First-principles data

the aqueous reaction H2O + Y(OH)2(OHf(OH)3)(H2O) → Hf(OH)4 + Y(OH)3(H2O), undissociated molecules at 1 mol/L in pure water, no explicit solvent / ωB97M-V/C-PCM//B3LYP-D4 (remark: checked against only a few measurements) / ΔG_rxn at 25 °C 16.4 kJ mol⁻¹
aqueous-phase reaction between HF and SiH2(OH)(SnH3) forming SiH2F(OH) and SnH4, undissociated molecules at 1 mol/L in pure water, no explicit solvent / ωB97M-V/C-PCM//B3LYP-D4 (remark: checked against only a few measurements) / ΔG_rxn at 25 °C -132.2 kJ mol⁻¹
reaction H2O + Zr(OH)3(NHZr(OH)3) → Zr(OH)3(NH2) + Zr(OH)4 in aqueous solution, undissociated molecules at 1 mol/L in pure water, no explicit solvent / ωB97M-V/C-PCM//B3LYP-D4 (remark: checked against only a few measurements) / ΔG_rxn at 25 °C -82.9 kJ mol⁻¹
the aqueous reaction CH3C(O)OOH + [SiH(OH)(BH3)(SiH3)]⁻ → CH3COOH + [Si(OH)2(BH3)(SiH3)]⁻, undissociated molecules at 1 mol/L in pure water, no explicit solvent / DLPNO-CCSD(T)/CBS//B3LYP-D4 plus ωB97M-V/SMD solvation (remark: checked against only a few measurements) / ΔG_rxn at 25 °C -443.8 kJ mol⁻¹
aqueous-phase reaction of H3PO4 with Si(OH)3(OSiH3) to form Si(OH)3(OP(O)(OH)2) and SiH3(OH), undissociated molecules at 1 mol/L in pure water, no explicit solvent / LC-ωPBE-D3(BJ)/SMD//B3LYP-D4 (remark: checked against only a few measurements) / ΔG_rxn at 25 °C 12.2 kJ mol⁻¹
the aqueous reaction H2O + Sc(OH)2(OScF(OH)(H2O))(H2O) → ScF(OH)2(H2O) + Sc(OH)3(H2O), undissociated molecules at 1 mol/L in pure water, no explicit solvent / LC-ωPBE-D3(BJ)/SMD//B3LYP-D4 (remark: checked against only a few measurements) / ΔG_rxn at 25 °C 40.8 kJ mol⁻¹
aqueous-phase reaction between HCl and GeF(OH)2(OSiH3) forming SiH3(OH) and GeFCl(OH)2, undissociated molecules at 1 mol/L in pure water, no explicit solvent / LC-ωPBE-D3(BJ)/SMD//B3LYP-D4 (remark: checked against only a few measurements) / ΔG_rxn at 25 °C -21.4 kJ mol⁻¹
aqueous-phase reaction between Si(OH)3(CH2CH3) and HF forming CH3(CH3) and SiF(OH)3, undissociated molecules at 1 mol/L in pure water, no explicit solvent / r²SCAN-D4/SMD//B3LYP-D4 (remark: checked against only a few measurements; the continuum hydrates HF too weakly) / ΔG_rxn at 25 °C -147.9 kJ mol⁻¹
aqueous-phase reaction between HF and Si(OH)(SiH3)2(OSiH3) forming SiF(OH)(SiH3)(OSiH3) and SiH4, undissociated molecules at 1 mol/L in pure water, no explicit solvent / ωB97M-V/SMD//B3LYP-D4 (remark: checked against only a few measurements; the continuum hydrates HF too weakly) / ΔG_rxn at 25 °C -163.4 kJ mol⁻¹ / ΔrE (electronic) -156.7 kJ mol⁻¹
aqueous reaction H3PO4 + Sn(OH)2(CH3)(OSn(OH)2(CH3)) → Sn(OH)3(CH3) + Sn(OH)2(CH3)(OP(O)(OH)2), undissociated molecules at 1 mol/L in pure water, no explicit solvent / ωB97M-V/SMD//B3LYP-D4 (remark: checked against only a few measurements) / ΔG_rxn at 25 °C -28.2 kJ mol⁻¹ / ΔrE (electronic) -21.7 kJ mol⁻¹
the aqueous reaction Cl2 + In(OH)2(PH2)(H2O) → PH2Cl + InCl(OH)2(H2O), undissociated molecules at 1 mol/L in pure water, no explicit solvent / ωB97M-V/SMD//B3LYP-D4 (remark: checked against only a few measurements) / ΔG_rxn at 25 °C -253.8 kJ mol⁻¹ / ΔrE (electronic) -252.9 kJ mol⁻¹
aqueous-phase reaction between H2O and SiH3(GeH3) forming GeH3(OH) and SiH4, undissociated molecules at 1 mol/L in pure water, no explicit solvent / PBE0-D3(BJ)/SMD//B3LYP-D4 (remark: checked against only a few measurements) / ΔG_rxn at 25 °C 3.7 kJ mol⁻¹
the aqueous reaction CH3C(O)OOH + GeH2(OH)(SiH3) → CH3COOH + GeH2(OH)(OSiH3), undissociated molecules at 1 mol/L in pure water, no explicit solvent / r²SCAN-D4/SMD//B3LYP-D4 (remark: checked against only a few measurements) / ΔG_rxn at 25 °C -436.2 kJ mol⁻¹
H3PO4 + GeF(OH)3 reaction leading to HF + P(O)(OH)2(OGe(OH)3) in an aqueous medium, undissociated molecules at 1 mol/L in pure water, no explicit solvent / ωB97M-V/SMD//B3LYP-D4 (remark: checked against only a few measurements; the continuum hydrates HF too weakly) / ΔG_rxn at 25 °C 28.1 kJ mol⁻¹ / ΔrE (electronic) 14.7 kJ mol⁻¹
aqueous-phase reaction between H2O2 and SiH2(OH)(SbH2) forming H2O and SiH2(OH)(OSbH2), undissociated molecules at 1 mol/L in pure water, no explicit solvent / ωB97M-V/SMD//B3LYP-D4 (remark: checked against only a few measurements) / ΔG_rxn at 25 °C -424.4 kJ mol⁻¹ / ΔrE (electronic) -439.3 kJ mol⁻¹
the aqueous reaction Si(NH2)3(NHSiH3) + H2O2 → SiH3(NH2) + Si(NH2)3(OOH), undissociated molecules at 1 mol/L in pure water, no explicit solvent / DLPNO-CCSD(T)/CBS//B3LYP-D4 plus ωB97M-V/SMD solvation (remark: checked against only a few measurements) / ΔG_rxn at 25 °C -24.3 kJ mol⁻¹
aqueous-phase reaction between NH2OH and Si(OH)(NH2)2(NHSiH3) forming Si(OH)(NH2)2(ONH2) and SiH3(NH2), undissociated molecules at 1 mol/L in pure water, no explicit solvent / ωB97M-V/C-PCM//B3LYP-D4 (remark: checked against only a few measurements) / ΔG_rxn at 25 °C -26.3 kJ mol⁻¹
the aqueous reaction Si(OH)(NH2)3 + H2O → NH3 + Si(OH)2(NH2)2, undissociated molecules at 1 mol/L in pure water, no explicit solvent / ωB97M-V/C-PCM//B3LYP-D4 (remark: checked against only a few measurements) / ΔG_rxn at 25 °C -55.1 kJ mol⁻¹
aqueous-phase reaction between NH3 and Si(OH)(NHSiH3)3 forming SiH3(NH2) and Si(OH)(NH2)(NHSiH3)2, undissociated molecules at 1 mol/L in pure water, no explicit solvent / LC-ωPBE-D3(BJ)/SMD//B3LYP-D4 (remark: checked against only a few measurements) / ΔG_rxn at 25 °C 15.8 kJ mol⁻¹
aqueous-phase reaction between Si(CH3)(OSiH3)3 and S(O)2(OH)(OOH) forming Si(OCH3)(OSiH3)3 and H2SO4, undissociated molecules at 1 mol/L in pure water, no explicit solvent / LC-ωPBE-D3(BJ)/SMD//B3LYP-D4 (remark: checked against only a few measurements) / ΔG_rxn at 25 °C -347.2 kJ mol⁻¹
the aqueous reaction HF + H6O10Si6 (SMILES O[Si]12O[SiH]3O[SiH]4O[SiH](O3)O[SiH](O[SiH](O4)O1)O2) → H7FO10Si6 (SMILES O[SiH]1O[SiH]2O[SiH](O1)O[SiH]1O[SiH](O2)O[Si](O)(F)O1), undissociated molecules at 1 mol/L in pure water, no explicit solvent / PBE0-D3(BJ)/SMD//B3LYP-D4 (remark: checked against only a few measurements; the continuum hydrates HF too weakly) / ΔG_rxn at 25 °C -16.5 kJ mol⁻¹
aqueous-phase reaction between HF and Si(SiH3)(OSiH3)3 forming SiF(SiH3)(OSiH3)2 and SiH3(OH), undissociated molecules at 1 mol/L in pure water, no explicit solvent / r²SCAN-D4/SMD//B3LYP-D4 (remark: checked against only a few measurements; the continuum hydrates HF too weakly) / ΔG_rxn at 25 °C -29.9 kJ mol⁻¹
aqueous-phase reaction between Si(CH3)(OSiH3)3 and HF forming SiF(CH3)(OSiH3)2 and SiH3(OH), undissociated molecules at 1 mol/L in pure water, no explicit solvent / ωB97M-V/C-PCM//B3LYP-D4 (remark: checked against only a few measurements) / ΔG_rxn at 25 °C -27.6 kJ mol⁻¹
aqueous-phase reaction between HF and SiF3(SiH3) forming SiF4 and SiH4, undissociated molecules at 1 mol/L in pure water, no explicit solvent / r²SCAN-D4/SMD//B3LYP-D4 (remark: checked against only a few measurements; the continuum hydrates HF too weakly) / ΔG_rxn at 25 °C -132.9 kJ mol⁻¹